crystal; space group; case; method; remark; result
Na2MgHfTe4; P2/m, monoclinic; -; r²SCAN; -; "rigidity modulus 21 GPa; Young modulus 52 GPa"
SrCaFeAlO5; P212121, orthorhombic; -; r²SCAN; -; "overpotential for water oxidation to O₂ 0.45 V; free energy change from *OH to *O 1.65 eV; ΔG(*OH) -0.06 eV; absolute deviation of ΔG_O − ΔG_OH from 1.6 eV 0.05 eV"
LaCuS2; P21/c, monoclinic; -; r²SCAN; -; theoretical band-gap energy 1.53 eV
NiCu6Ge; P4/mmm, tetragonal; (112) surface plane; r²SCAN; on (112), with the saddle 0.53 eV below the gas; r2SCAN activation energy for H2 dissociation from the gas phase 0 eV
Na3LaO3; R-3; -; HSE06; -; theoretical band-gap energy 4.33 eV
SrSi4O9; P-6c2, hexagonal; -; a search for surface states (r²SCAN); a learned potential puts a cut that couldn't be used 0.57 J/m² lower; "theoretical energy depth to which empty surface states extend into the bandgap 0.44 eV; theoretical extent of occupied surface states into the band gap 1.47 eV; theoretical total extent of surface states into the band gap 1.91 eV"
Mg3Hf5O13; P-1, triclinic; (10-2) surface plane; r²SCAN; -; γ_surf 1.45 J/m^2
Ca5Sb4O15; P-3c1, trigonal; (0001) surface plane, slab: large; the study of adsorption in HSE06+D4 (starting from r²SCAN's structures); -; ΔE_ads(OH) at the HSE06-D4 level 1.99 eV
TiNb13ReB30; P-6m2, hexagonal; (0001) surface plane; r²SCAN; -; γ_surf 2.54 J/m^2
B2 ScAl; -; temperature: 300; Boltzmann equation in r²SCAN; -; "mean phonon Γ/ω at 300 K (r2SCAN BTE) 1.76 %; relative coherence contribution to the lattice thermal conductivity at 300 K (BTE, r2SCAN) 2.37 %"
CsZr3Te2; P4/mmm, tetragonal; -; rev-vdW-DF2; -; "ρ_calc 6.60 g/cm^3; energy relative to competing phases 13 meV per atom; density of states at the Fermi energy 0.54 per eV per atom"
NaLiSn2N2; Pmn21, orthorhombic; -; r²SCAN+rVV10; -; total magnetic moment per atom 0.00 Bohr magnetons per atom